Si, cadmium in an interstitial position (Cd_i), charge +1, spin 1/2, about Td symmetry, nucleus: Cd with 10 Si at 2.53 to 2.80 Å, part of the defect and with the most spin | DD-PBE0 on HSE06 geometries (remark: this charge is never the stable one; probably depends on the cell's size) | Voronoi atomic spin population ρ 0.134 electrons
α-quartz SiO2, substitutional gold on the silicon site (Au_Si), charge -2, spin 1/2, about C1 symmetry, nucleus: Si with 4 O at 1.56 to 1.65 Å, 3.35 Å from the atom with the most spin | r2SCAN on HSE06 geometries | Voronoi atomic spin population ρ 0.007 electrons
monoclinic HfO2, molybdenum in an interstitial position (Mo_i), charge +1, spin 1/2, about C1 symmetry, nucleus: Hf with 7 O at 2.04 to 2.26 Å, 4.93 Å from the atom with the most spin | r2SCAN on HSE06 geometries | Voronoi atomic spin population ρ 0.006 electrons
β-Si3N4 (#176), tantalum in an interstitial position (Ta_i), charge +2, spin 3/2, about S6 symmetry, nucleus: Si with 4 N at 1.72 to 1.79 Å, 3.47 Å from the atom with the most spin, mean of 6 alike | r2SCAN on HSE06 geometries | Voronoi atomic spin population ρ 0.008 electrons